* BaIrAs2 in Cmcm: DFT (PBEsol) formation energy -0.75 eV atom⁻¹
* V4AuAlC2 in P-6m2: DFT (PBEsol) average DOS within approximately ±0.2 eV of the Fermi level 0.475 states/eV per atom, G_H 121.7 GPa, E_VRH 303.6 GPa, elastic tensor component C11 373.2 GPa, elastic tensor component C12 108.5 GPa, elastic tensor component C13 123.1 GPa
* YTaAl in P4/nmm, (100)-oriented surface, 10.1 Å thin film: HSE12 average DOS within approximately ±0.2 eV of the Fermi level 0.643 states/eV per atom
* ScCl2Br in C2/m: r2SCAN+D3(BJ) G_H 9.26 GPa, E_VRH 23.59 GPa, ν (Hill average) 0.274
* LiCa4Sc3 in Cmmm: hybrid DFT (HSE06) calculated band gap 0.00 eV
* Ta2NbMoC3 in R3m, Zr-for-Ta substitution (Zr_Ta) (3-fold site), substituted fraction x = 1/8: DFT (r2SCAN) substitution energy -0.29 eV
* Nb2RhAl3 in P63/mmc, (10-10)-oriented surface, 4.5 Å thin film: HSE12 average DOS within approximately ±0.2 eV of the Fermi level 0.632 states/eV per atom
* SrCu3Ge2 in C2/m: DFT (PBEsol) average DOS within approximately ±0.4 eV of the Fermi level 0.402 states/eV per atom